Calculated properties

drift-diffusion with HSE06 capture coefficients and radiative matrix elements run on 10 nm film of Ga17In19N36 doped with calcium finished: log₁₀ of the internal quantum efficiency at a current density of 10 A/cm² = 1.47 %
drift-diffusion with HSE06 capture coefficients and radiative matrix elements run on 10 nm film of Ga24In12N36 doped with calcium finished: log₁₀ of the internal quantum efficiency at a current density of 10 A/cm² = 1.92 %